{"formula": "ZrIrPtZn", "sg": "I-4m2", "xc": "DFT (LDA)", "D(E) averaged from about 0.2 eV below to about 0.2 eV above EF [states/eV per atom]": 0.313, "average Fermi velocity [10⁵ m/s]": 7.203}
{"formula": "Cu3TlSe2(110) surface", "sg": "C2/m", "case": "11.1 Å film", "xc": "hybrid DFT (HSE06)", "theoretical smallest direct gap [eV]": 1.744}
{"formula": "Ag14GaGe", "sg": "Amm2", "case": "neutral Ga interstitial, 32-atom cell", "xc": "hybrid DFT (HSE06)", "D(E) averaged from about 0.4 eV below to about 0.4 eV above EF [states/eV per atom]": 0.217}
{"formula": "VCsSSe2(100) surface", "sg": "P-1", "case": "10.9 Å film", "xc": "DFT (PBEsol)", "EA [eV]": 3.84}
{"formula": "Pb5SnSeTe3S2", "sg": "Pm", "xc": "DFT (r2SCAN)", "formation energy [eV atom⁻¹]": -0.51}
{"formula": "Pd8Pt(001) surface", "sg": "I4/mmm", "case": "7.8 Å film", "xc": "DFT (PBEsol)", "WF [eV]": 5.26}
{"formula": "Ag2YLa(110) surface", "sg": "P4/mmm", "case": "7.7 Å film", "xc": "SCAN+rVV10", "D(E) averaged from about 0.2 eV below to about 0.2 eV above EF [states/eV per atom]": 0.889}
{"formula": "CoTiSi", "sg": "P4/nmm", "case": "neutral Ti antisite on the Si site (Ti_Si), 24-atom cell, from the pure elements", "xc": "mBEEF", "E_form [eV]": 2.92}
{"formula": "CuAg4(10-11) surface", "sg": "R-3m", "case": "9.8 Å film", "xc": "hybrid DFT (HSE06)", "remark": "doubtful: it includes the strain energy of another functional's geometry", "E_surf [J/m2]": 0.92}
{"formula": "Nb4GeC2Sb(11-20) surface", "sg": "P-6m2", "case": "8.2 Å film", "xc": "DFT (PBEsol)", "WF [eV]": 4.01}
{"formula": "ordered SrMo0.5W0.5O4", "sg": "I-4m2", "xc": "hybrid DFT (HSE06)", "formation energy referenced to the I41/amd phases of SrWO4 and SrMoO4 [meV per atom]": 0.061}
{"formula": "GeSeTe", "sg": "P3m1", "case": "sheet, 4 layers", "xc": "rMS-RPBEl", "remark": "doubtful", "WF [eV]": 5.04}
{"formula": "Rb2TeO2F4", "sg": "I4/m", "xc": "DFT (PBEsol)", "formation energy [eV atom⁻¹]": -2.09}
{"formula": "CoCuSn4", "case": "(11-20) film, about 9 Å thick ({110} on the underlying cubic axes), with Al for the outermost Sn", "xc": "DFT (r2SCAN)", "remark": "doubtful", "D(E) averaged from about 0.2 eV below to about 0.2 eV above EF [states/eV per atom]": 0.500}
{"formula": "CoNb", "sg": "Pnma", "xc": "DFT (LDA)", "D(E) averaged from about 0.2 eV below to about 0.2 eV above EF [states/eV per atom]": 0.714}
{"formula": "Ni5Si", "sg": "Pmmn", "case": "(010) surface, 10.9 Å film", "xc": "hybrid DFT (HSE06)", "remark": "doubtful: it includes the strain energy of another functional's geometry", "E_surf [J/m2]": 1.68}
{"formula": "Nb2Ta4HfC7", "sg": "C2/m", "case": "neutral interstitial N atom (N_i), 28-atom cell", "xc": "DFT (r2SCAN)", "D(E) averaged from about 0.4 eV below to about 0.4 eV above EF [states/eV per atom]": 0.277}
{"formula": "ordered Sn0.3125Ge0.5625Si0.125", "sg": "Cm", "case": "neutral Ge vacancy (V_Ge) (site 7 of 9), 48-atom cell", "xc": "DFT (r2SCAN)", "avg. 1NN radial relaxation around the defect (+ outward, − inward) [Å]": -0.248, "displacement d_max of the most displaced host atom [Å]": 0.491}
{"formula": "Ta2ZrC(100) surface", "sg": "Cmmm", "case": "9.6 Å film", "xc": "DFT (LDA)", "remark": "doubtful: it includes the strain energy of another functional's geometry", "E_surf [J/m2]": 2.62}
{"formula": "AuLaSi", "sg": "P6_3/mmc", "xc": "PET-OMAD-S (machine-learned potential)", "Voigt–Reuss–Hill shear modulus [GPa]": 44.24, "VRH Young's modulus [GPa]": 113.4, "C11 [GPa]": 173.6, "C12 [GPa]": 78.93, "C13 [GPa]": 49.21, "C33 [GPa]": 109.1}
{"formula": "AuRhFe2", "case": "(100)-oriented film, about 8 Å thick ({110} on the underlying tetragonal axes), with Zn for the outermost Au", "xc": "DFT (PBEsol)", "magnetic moment [Bohr magnetons per atom]": 1.64}
{"formula": "Ca2Cu3AlGe4", "sg": "P-4m2", "xc": "HSEsol", "B0 [GPa]": 85}
{"formula": "Co3FeSc4(100) surface", "sg": "I4/mmm", "case": "6.5 Å film", "xc": "hybrid DFT (HSE06)", "D(E) averaged from about 0.2 eV below to about 0.2 eV above EF [states/eV per atom]": 0.457, "maximum local spin moment [Bohr magnetons]": 2.773}
{"formula": "PtSrPoO6", "sg": "P312", "xc": "DFT (PBEsol)", "CBM effective mass [mₑ]": 1.03}
{"formula": "PtRu2Ti3(110) surface", "sg": "P4/mmm", "case": "4.4 Å film", "xc": "DFT (PBEsol)", "WF [eV]": 4.34}
{"formula": "Mo3S3SeTe2", "sg": "Cm", "xc": "HSE06+D3", "theoretical smallest direct gap [eV]": 1.499, "hole effective mass (harmonic mean over directions) [mₑ]": 0.956}
{"formula": "In7P6Sb", "sg": "P1", "case": "neutral interstitial Sb (Sb_i), 28-atom cell, from the pure elements", "xc": "DFT (PBEsol)", "remark": "doubtful", "E_form [eV]": 2.89}
{"formula": "Ge6SnSe8", "case": "I dopant on a Se site (I_Se) (site 4 of 4) in a sheet, 1 in 16", "xc": "DFT (PBEsol)", "lattice parameter a [Å]": 9.106, "b [Å]": 9.115, "geometric thickness (center to center of the outermost atoms) [Å]": 3.455, "average bond length at the dopant site (3 nearest neighbors) [Å]": 3.009, "change in the in-plane area per atom [%]": 0.500}
{"formula": "LiH2SeI", "sg": "Pmma", "case": "Sb dopant on a Se site (Sb_Se), 1 in 8", "xc": "vdW-DF2", "net spin magnetization integrated over the cell [Bohr magnetons]": 1, "maximum local spin moment [Bohr magnetons]": 0.319}
{"formula": "Ti2Se3", "sg": "R-3", "xc": "PET-MAD-S 1.6 (machine-learned potential)", "C44 [GPa]": 58.66, "ν_VRH": 0.210}
{"formula": "Al4Zn4Ag3", "sg": "P-1", "case": "neutral interstitial H atom (H_i), 33-atom cell, from the pure elements", "xc": "DFT (r2SCAN)", "E_form [eV]": 0.66}
{"formula": "AlInO3", "case": "(100)-oriented film, about 10 Å thick (on the ordered crystal's own axes), with S for the outermost O", "xc": "HISS", "E_vac − E_VBM [eV]": 7.69}